Calculated properties

CsCNSe (Pnma), (010) surface, 15.9 Å film by r2SCAN => theoretical Eg^dir 4.239 eV
NbMnIrAl (F-43m) by HSE06 (remark: doubtful) => theoretical Eg^dir 0.884 eV